DFT results

* NbI5 on Si-terminated NbSi2(10-12) with 6.5 preadsorbed CH3 per nm², surface cell area 1.53 nm²: RPBE//rev-vdW-DF2 (remark: the same calculation in rev-vdW-DF2 missed its lab check on clean surfaces; the surface itself rearranges; includes a transfer of charge that depends on the cell, and is probably overstated; an adsorbed state may be short-lived; it may split as it lands; may include a further rebuilding of the surface; it binds differently on the clean surface) change in adsorption energy from the clean surface (positive if weaker) 1.46 eV